First-principles data

Crystal; Case; Method; Remark; Infrared intensity per cell for polarization perpendicular to the surface [km/mol]
SiO2(101) (α-cristobalite, 4.9 single silanols/nm²); "band of the torsion of OH bonded to Mo (the lower in wavenumber of 2 such; one mode per cell) at the reacting site after the step O-MoCl3(OH)* + H2O → O-MoCl2(OH)2* + HCl (earlier: MoCl5 binds at O-H and loses Cl as HCl, then H2O replaces the grafted group's Cl with OH, releasing HCl), cell area 1.6 nm²"; rev-vdW-DF2; "not checked against measurements; the product may have lower forms"; 42
otherwise H-covered Si(110); "band of the symmetric Sn-Cl stretch of Cl bonded to Sn (mixed with the motion of the slab's own bonds; 2 modes per cell) at the reacting site after the step SnCl4(g) → SnCl3* + Cl* (at two bonded surface atoms (bare Si and bare Si)), 1.3 nm² cell"; rev-vdW-DF2; "not checked against measurements; the product may have lower forms; less sure, as it couples to atoms that were held"; 14
GaN(0001) covered by 3/4 ML OH + 1/4 ML H2O at Ga atop sites; "band of the O-H stretch of weakly hydrogen-bonded OH bonded to Ga (the lower in wavenumber of 2 such; 5 modes per cell), cell area 1.0 nm²"; r2SCAN+rVV10; "not checked against measurements; the slab has an unscreened polarization field"; 33
NH2/NH-terminated β-Si3N4(0001) (6.0 NH2 nm⁻², 6.0 NH nm⁻²); band of the rock of BH2 bonded to B and N (one mode per cell) at the reacting site after the step N-H* + B2H6 → N-B2H5* + H2, cell area 1.5 nm²; PBEsol; "not checked against measurements; the product may have lower forms"; 0.0